The (110) surface of B2 WMo in Pm-3m (4.4 Å film) was studied in r2SCAN, where its WF equals 4.57 eV.
The (010) face of ordered W₀.₆Mo₀.₄ in No. 69 (6.7 Å thick film) was studied in PBEsol, where its WF equals 4.90 eV.